We ran r2SCAN+rVV10 on MgCp2 adsorbed on aminated monoclinic HfO2(001), with 3.8 bridging NH2 and 3.8 bridging OH per nm² (associative (non-dissociative) adsorption at 0.95 nm⁻²) (remark: partly dissociated, with a bond stretched by over 18%; the surface is metastable, as it has a lower form) and found that its shortest bond from adsorbate Mg to surface O is 2.00 Å, its maximum change in Mg–C bond length upon adsorption is 1.060 Å and its largest Δd(C-C) on adsorption is 0.019 Å. When a pair made of a S-site vacancy and a Cl-for-S substitution in zinc-blende ZnS (ground-state structure at each charge state q) is calculated with DFT-r2SCAN (remark: the pair may not be bound; not checked against measurements), the charge-state +3 relaxation volume, Fermi level pinned to the valence band edge is 33.4 Å³, the charge-state +3 relaxation volume, Fermi level pinned to the conduction band edge is 61.5 Å³, the minimum dE_f/dε over defect orientations for biaxial tensile strain in the (001) plane, q = +3, E_F at the VBM is -135 meV/%, the (dE_f/dε_∥)_max over orientations, (001) biaxial strain, tension positive, q = +3, E_F = E_VBM is -130 meV/%, the strain sensitivity of the defect formation energy under [110] uniaxial tensile stress, signed minimum over orientations (q = +3, Fermi level at VBM) is -71 meV/% and the maximum strain derivative of the defect formation energy over orientations, uniaxial tension along [110], charge state +3, Fermi level at the VBM is -65 meV/%. We ran r2SCAN on r2SCAN+rVV10 geometries on the reaction Ga-O + H2 → Ga-H + H-O of one molecule with one Ga-O bond in amorphous Ga2O3 (at one 1.84 Å bond picked as typical, with the attacked Ga bonded to 5 O, and the leaving O to 3 Ga at angles of 99° and 129° to the bond) (remark: the same calculation in r2SCAN+rVV10 missed its lab check on reaction energies; a learned potential made the glass; the search is unsure in glasses with a metal; reducing the cations instead may be far more favourable; the attacked bond doesn't fully break) and found that its reaction energy ΔE referenced to the isolated molecule and the bare glass, negative if favorable is 1.07 eV. When an H interstitial near the Al2SiO5/GaN(0001) interface (N-face (000-1) GaN/amorphous Al2SiO5 interface 2, 2.8 Å on the a-Al2SiO5 side, bonded to 1 O in charge state +1, to 1 Al in charge state -1) is calculated with DFT-HSE06 (remark: one site in one model; one charge is only metastable; its depth differs with its charge; this method missed its lab check; includes rebonding), the configuration coordinate displacement ΔQ for the +1/0 transition is 11.1 amu^½ Å. We ran RPBE ΔSCF on r2SCAN+rVV10 geometries on a C atom (bonded to 3 H and C) of intact adsorbed BuPO3H2 on Ru(0001) with a quarter monolayer of atomic oxygen adsorbed at hcp hollows in a (2×2) arrangement (adsorbed at an areal density of 0.57/nm²) (remark: not checked against measurements) and found that its core-level C 1s binding-energy shift (relative to C bonded to 3 H and C in gaseous BuPO3H2, after adding the adsorbate-free surface's work function) is -1.33 eV. We ran ωB97X-D3(BJ) on the product adduct in the gas-phase ligand-exchange reaction of SiHCl2CH3 with Al(CH3)3 to give SiCl2(CH3)2 and AlH(CH3)2 (multiplicity: singlet) and found that its d(Al–H) for the bond formed by the reaction is 1.61 Å and its Mayer bond order of the Al–H bond formed in the reaction is 0.89. We ran RPBE//r2SCAN+rVV10 on the reaction Al* + 3 F* + 2 pyridine(g) → Al vacancy + AlF3(py)2(g) (py = pyridine) at a top Al atom (originally bonded to 5 F) on α-AlF3 (11-20) surface (lateral cell area of 1.39 nm²) (remark: not checked against measurements) and found that its overall reaction energy, normalized per atom removed is 0.30 eV. We ran DFT-r2SCAN on the He interstitial in trinickel aluminide (Pm-3m, #221) (ground-state configuration, He adjacent to 6 Ni) (remark: run without spin, though r2SCAN would give the crystal moments) and found that its closest He-Ni contact is 1.75 Å and its d(He–nearest ideal Ni site) is 1.62 Å. When outward diffusion of F at the Rh(110) surface (1.6 F atoms/nm², from its most stable site up to 2.15 Å deep to that on the surface) is calculated with BEEF-vdW + harmonic transition-state theory on rescaled rev-vdW-DF2 geometries and vibrations (remark: not checked against measurements; a host atom moved far off its site; the saddle leads to a state with a displaced host atom), the decadic logarithm of the 200 °C rate coefficient in s⁻¹ is 9.6, the decadic logarithm of the 300 °C rate coefficient in s⁻¹ is 10.2 and the decadic logarithm of the 400 °C rate coefficient in s⁻¹ is 10.6. We ran DFT-PBEsol on the Σ27 (115)[1-10] symmetric tilt GB in fcc Cu containing P (1.0 solute atoms/nm²) (remark: the same calculation in r2SCAN missed its lab check; may depend on the cell's size) and found that its segregation energy at the most stable site, relative to the most stable site in bulk Cu (negative = bound) is -0.28 eV. We ran DD-r2SCAN on Mg on Cu's site in Cu2O (Pn-3m) (net spin 1 μB at charge 0 and 0 μB at charge -1, in a metastable form at charge -1) (remark: it has rearranged away from the named sites; such values missed their lab check) and found that its Franck–Condon shift d_FC in charge state 0, from the geometry of charge state -1 is 0.07 eV, its S_HR in charge state 0, from the geometry of charge state -1 is 4.2, its effective phonon frequency ħΩ for charge state 0 in the 0/-1 configuration coordinate diagram is 10 meV, its Franck–Condon shift d_FC in charge state -1, from the geometry of charge state 0 is 0.06 eV, its S_HR in charge state -1, from the geometry of charge state 0 is 3.3 and its effective phonon frequency ħΩ for charge state -1 in the 0/-1 configuration coordinate diagram is 8 meV. We ran ωB97M-V/SMD//B3LYP-D4 on the intermediate for Sn-O bond breaking in SnO2 wet etching by aqueous F⁻ (cluster model Sn(OH)3-OSn(OH)3) (4 further explicit waters, etchant at 1 mol/L, a path on which the metal first binds the new group; at this point: with the bond whole and a new group other than water on the metal) and found that its Wiberg bond order between the central Sn and the leaving O is 0.42, its IAO charge on the central Sn atom is 1.98 e, its leaving-oxygen IAO charge is -0.85 e and its Wiberg bond index of the newly formed Sn–F bond is 0.41.